Crystal, Space group, Theory, E_hull [meV atom⁻¹], Cohesive energy [eV per atom], Theoretical density [g/cm^3]
Sr2MgMoO6, "I4/m, No. 87", r2SCAN meta-GGA, 0.0, 5.70, 5.29